First-principles data

Q: What does PBEsol + dilute-defect thermodynamics give for V_Si in CaSi2 (space group #166) (Si 6c site with nearest-neighbor Si at 2.38 Å) (remark: not checked against measurements)?
A: The E_f,eff (low T, stoichiometric composition) is 0.98 eV.

Q: What does RPBE + dilute-defect thermodynamics give for V_Cu in CuAl2 (space group #140) (remark: not checked against measurements)?
A: The E_f,eff (low T, stoichiometric composition) is 0.84 eV.